First-principles data

Hf3Zr3AuSb2 [P-62m], (10-10) surface, 6.7 Å film by r2SCAN+SOC -> calculated energy band gap 0.00 eV